r²SCAN+U run on Li21Co11O32 (space group C2) finished: E_f = -1.67 eV per atom
r²SCAN+rVV10 run on SrMn2As2 (space group I4/mmm) finished: E_f = -0.93 eV per atom
r²SCAN run on tripotassium hexahydridoaluminate (space group I4/mmm) finished: E_f = -0.25 eV per atom
HSE run on CsOsCl6 (space group R-3) finished: E_f = -0.99 eV per atom